Simulation summary

[SevenNet-l3i5+D3(BJ) (machine-learned potential)] Br2 Cl4 Cs2 La1 Na1 (I4/mmm): maximum phonon frequency at Γ (simulation cell) = 262.7 cm^-1
[PBEsol] zircon-type yttrium arsenate (I41/amd): maximum phonon frequency at Γ (simulation cell) = 862.8 cm^-1, hole conductivity effective mass (directional harmonic mean) = 2.807 m₀
[PET-OMAD-S (machine-learned potential)] Ba3SrNi2Bi2O12 (P-4m2): maximum phonon frequency at Γ (simulation cell) = 555.0 cm^-1, enthalpy of mixing ΔH_mix from the Fm-3m end members Ba2NiBiO6 and Sr2NiBiO6 = 1.227 meV per atom
[PBEsol] B2 Lu1 O6 Sc1 (R-3): maximum phonon frequency at Γ (simulation cell) = 1228 cm^-1, enthalpy of mixing ΔH_mix from the R-3c end members LuBO3 and ScBO3 = -2.060 meV per atom
[PBEsol] ordered InTe0.75S0.25 (Fmm2): maximum phonon frequency at Γ (simulation cell) = 284.9 cm^-1
[r²SCAN] Al1 As4 Ga1 In1 Sc1 (Pm): maximum phonon frequency at Γ (simulation cell) = 340.8 cm^-1, enthalpy of mixing ΔH_mix from the Amm2 end members In2GaAlAs4 and Sc2GaAlAs4 = 2.045 meV per atom
[PET-OMat-S (machine-learned potential)] S1 Se2 Si1 Sn2 Te1 (Cm): maximum phonon frequency at Γ (simulation cell) = 436.9 cm^-1
[PET-MAD-S 1.6 (machine-learned potential)] Ag3 Au1 Ca2 Ge2 S4 Se4 (P2) (remark: doubtful: it relaxed to a cell whose proportions differ from the given one's by over 8%): maximum phonon frequency at Γ (simulation cell) = 358.7 cm^-1, enthalpy of mixing ΔH_mix from the C2 end members CaAu2GeS2Se2 and CaAg2GeS2Se2 = 5.026 meV per atom
[PBEsol] As2 Co1 Rh1 S2 (P21): maximum phonon frequency at Γ (simulation cell) = 389.1 cm^-1, median of the energy distribution of optical transitions = 2.845 eV, enthalpy of mixing ΔH_mix from the P213 end members RhAsS and CoAsS = 15.44 meV per atom
[PBEsol] Ge5 N8 Zr1 (I-4): maximum phonon frequency at Γ (simulation cell) = 846.2 cm^-1
[r²SCAN+D3(BJ)-ATM] ordered Mg0.5Cd1.5SnO4 (Pm): maximum phonon frequency at Γ (simulation cell) = 632.6 cm^-1, enthalpy of mixing ΔH_mix from the Pbam end members Cd2SnO4 and Mg2SnO4 = 17.94 meV per atom
[SevenNet-l3i5 (machine-learned potential)] Ni5AgAu2In16 (I222): maximum phonon frequency at Γ (simulation cell) = 167.4 cm^-1, enthalpy of mixing ΔH_mix from the Ibam end members Ag3AuIn8 and Ni3AuIn8 = 5.927 meV per atom
[r²SCAN] Sc2Co4MgZn (Amm2): maximum phonon frequency at Γ (simulation cell) = 361.0 cm^-1, Hill-averaged Poisson ratio = 0.285, polycrystalline P-wave velocity = 5.867 km/s, shear sound speed (polycrystalline) = 3.214 km/s, Debye characteristic temperature from elastic data = 448.7 K
[PET-MAD-S 1.6 (machine-learned potential)] C3 Ge1 Sn1 (Imm2): maximum phonon frequency at Γ (simulation cell) = 972.5 cm^-1
[PBEsol] ordered ZnTe0.25S0.75 (P-43m): maximum phonon frequency at Γ (simulation cell) = 290.5 cm^-1, enthalpy of mixing ΔH_mix from the F-43m end members ZnS and ZnTe = 51.62 meV per atom
[SevenNet-0 (machine-learned potential)] Cu3 Mg1 O4 (Cmmm): maximum phonon frequency at Γ (simulation cell) = 508.4 cm^-1
[MACE-MPA-0 (machine-learned potential)] O8 Se3 Te1 (C2): maximum phonon frequency at Γ (simulation cell) = 759.5 cm^-1
[SevenNet-l3i5 (machine-learned potential)] Ba2Ag2Al2GaSn3 (C2): maximum phonon frequency at Γ (simulation cell) = 186.2 cm^-1, enthalpy of mixing ΔH_mix from the Imm2 end members BaAgAlGa2 and BaAgAlSn2 = -0.618 meV per atom
[PET-OMat-S (machine-learned potential)] ordered In2BiSe0.75S0.25 (C222): maximum phonon frequency at Γ (simulation cell) = 148.9 cm^-1
[MACE-MPA-0 (machine-learned potential)] In2 Mg1 O6 Si1 (I4/m): maximum phonon frequency at Γ (simulation cell) = 873.3 cm^-1
[PET-OMat-S (machine-learned potential)] Co3 Ga2 Ge1 Sn1 (C2/c): maximum phonon frequency at Γ (simulation cell) = 283.9 cm^-1, enthalpy of mixing ΔH_mix from the Immm end members Co3Ga2Ge2 and Co3Ga2Sn2 = 14.90 meV per atom
[PET-MAD-S 1.6 (machine-learned potential)] Ag4 Au1 Cu1 N2 Te8 (P-4): maximum phonon frequency at Γ (simulation cell) = 410.6 cm^-1
[MACE-MPA-0 (machine-learned potential)] SrPd2As3P (Imm2): maximum phonon frequency at Γ (simulation cell) = 335.1 cm^-1
[MACE-MPA-0 (machine-learned potential)] Ag6 Nb1 Sb1 Se6 Te2 (R3m): maximum phonon frequency at Γ (simulation cell) = 264.3 cm^-1, enthalpy of mixing ΔH_mix from the R3m end members Ag3NbSe3Te and Ag3SbSe3Te = 0.364 meV per atom
[MACE-MPA-0 (machine-learned potential)] Ba1 Bi2 Mg1 O5 (Immm): maximum phonon frequency at Γ (simulation cell) = 670.8 cm^-1
[PET-OMat-S (machine-learned potential)] ordered PbCd3Se2Te1.5S0.5 (Fmm2): maximum phonon frequency at Γ (simulation cell) = 240.3 cm^-1
[rev-vdW-DF2] Cd1 Ge1 In2 Se4 (I-42m): maximum phonon frequency at Γ (simulation cell) = 248.9 cm^-1
[PET-OMat-S (machine-learned potential)] Au2 Hg1 S1 Se1 Si1 Te2 (Cm): maximum phonon frequency at Γ (simulation cell) = 466.0 cm^-1
[MACE-MPA-0 (machine-learned potential)] Sr4TaSbN2O6 (Amm2): maximum phonon frequency at Γ (simulation cell) = 889.3 cm^-1, enthalpy of mixing ΔH_mix from the Cmcm end members Sr2TaNO3 and Sr2SbNO3 = -16.78 meV per atom
[PET-OMat-S (machine-learned potential)] Cs3Ag2Cl3IBr (I-4m2): maximum phonon frequency at Γ (simulation cell) = 214.9 cm^-1
[MACE-MPA-0 (machine-learned potential)] Cu2 Gd1 O8 Y3 (Amm2): maximum phonon frequency at Γ (simulation cell) = 563.4 cm^-1
[PBEsol] ordered Mo0.5W0.5O3 (P1): maximum phonon frequency at Γ (simulation cell) = 1036 cm^-1, enthalpy of mixing ΔH_mix from the Cc end members MoO3 and WO3 = 7.500 meV per atom